Formula, System, Theory, Remark, Result
Si(100)-2×1 fully covered by F-Si-Si-F dimers, "one impact of a neutral 15 eV Ar atom, incident along the normal, aimed at a point 0.1 Å from the highest atom, which is F, on a line that passes 0.11 Å from F 1.5 Å above the top and 0.60 Å from Si at the top, slab at 0 K, depths below the host's highest atom, negative above it", r2SCAN molecular dynamics, "one trajectory, not a mean", depth z of the projectile 1.3 fs into the simulation -4.76 Å; depth z of the projectile 8.9 fs into the simulation -4.11 Å; depth z of the projectile 16.7 fs into the simulation -3.46 Å; depth z of the projectile 23.9 fs into the simulation -2.96 Å; depth z of the projectile 28.5 fs into the simulation -2.77 Å; depth z of the projectile 70 fs into the simulation -2.45 Å
bare W(110), "one impact of a neutral 50 eV Ar atom, incident along the normal, aimed at a point 0.1 Å from the highest W atom, on a line that passes 0.10 Å from W at the top and 1.48 Å from W 2.1 Å below the top, slab at 0 K, depths below the host's highest atom, negative above it", r2SCAN molecular dynamics, "one trajectory, not a mean", depth z of the projectile 0.8 fs into the simulation -4.27 Å; depth z of the projectile 5 fs into the simulation -3.62 Å; depth z of the projectile 9.2 fs into the simulation -2.97 Å; depth z of the projectile 13.4 fs into the simulation -2.32 Å; depth z of the projectile 17.7 fs into the simulation -1.68 Å; depth z of the projectile 21.8 fs into the simulation -1.28 Å
bare (111) face of Pt, "one impact of a neutral 6.8 eV Xe atom, 45° off-normal incidence, aimed along a line 1.63 Å from one top-layer Pt atom and 1.95 Å from another, substrate temperature 0 K, depths relative to the highest substrate atom, negative above it", r2SCAN molecular dynamics, "one trajectory, not a mean", depth z of the projectile 1.3 fs into the simulation -4.42 Å; depth z of the projectile 24 fs into the simulation -3.90 Å; depth z of the projectile 44.4 fs into the simulation -3.44 Å; depth z of the projectile 64.8 fs into the simulation -2.98 Å; depth z of the projectile 85.5 fs into the simulation -2.52 Å; depth z of the projectile 107.2 fs into the simulation -2.09 Å